DyFe2B2 in I4/mmm by r2SCAN+DMFT at 600 K with a fixed double counting, paramagnetic, from the conductivity under 0.5 eV => plasma energy of the conductivity under 0.5 eV by DMFT 4.05 eV
CoCr2Se4 in C2/m, double counting: fixed, bands: r2scan, kelvin: 600, wavelength: 5000 by r2SCAN+DMFT at 600 K with a fixed double counting and with a U on the anions, paramagnetic, from the conductivity under 0.5 eV (remark: as a metal, which may be false) => plasma energy of the conductivity under 0.5 eV by DMFT 2.34 eV
TaV2N3 in C2/m, double counting: following, bands: r2scan, kelvin: 600, wavelength: 633 by r2SCAN+DMFT at 600 K with no U on the anions, paramagnetic, from the conductivity under 0.5 eV (remark: as a metal, which may be false) => plasma energy of the conductivity under 0.5 eV by DMFT 4.87 eV
hexagonal Mn5Si3 by r2SCAN+DMFT at 600 K with a fixed double counting, paramagnetic, from the conductivity under 0.5 eV => plasma energy of the conductivity under 0.5 eV by DMFT 3.61 eV
BaNiN in Pnma by r2SCAN+DMFT at 600 K with no U on the anions, paramagnetic, from the conductivity under 0.5 eV => plasma energy of the conductivity under 0.5 eV by DMFT 2.30 eV
NdCo2AsN in Cmcm by r2SCAN+DMFT at 600 K with no U on the anions and a fixed double counting, paramagnetic, from the conductivity under 0.5 eV => plasma energy of the conductivity under 0.5 eV by DMFT 3.65 eV
Mn7GeN2 in P4/mmm by r2SCAN+DMFT at 600 K with no U on the anions and a fixed double counting, paramagnetic, from the conductivity under 0.5 eV => plasma energy of the conductivity under 0.5 eV by DMFT 3.48 eV
La2Co2Ge2N in C2/m, double counting: fixed, bands: r2scan, kelvin: 600, wavelength: 5000 by r2SCAN+DMFT at 600 K with no U on the anions and a fixed double counting, paramagnetic, from the conductivity under 0.5 eV => plasma energy of the conductivity under 0.5 eV by DMFT 3.60 eV
γ2-Mn5Al8 in R3m by r2SCAN+DMFT at 600 K with a fixed double counting, paramagnetic, from the conductivity under 0.5 eV => plasma energy of the conductivity under 0.5 eV by DMFT 3.09 eV
MgTi5N6 in C2/m by r2SCAN+DMFT at 600 K with no U on the anions, paramagnetic, from the conductivity under 0.5 eV => plasma energy of the conductivity under 0.5 eV by DMFT 5.09 eV
Ti3N2 in R-3c by r2SCAN+DMFT at 600 K with no U on the anions, paramagnetic, from the conductivity under 0.5 eV => plasma energy of the conductivity under 0.5 eV by DMFT 3.76 eV
SmTi4N6 in C2/m, double counting: following, bands: r2scan, kelvin: 600, wavelength: 633 by r2SCAN+DMFT at 600 K with a U on the anions, paramagnetic, from the conductivity under 0.5 eV => plasma energy of the conductivity under 0.5 eV by DMFT 2.95 eV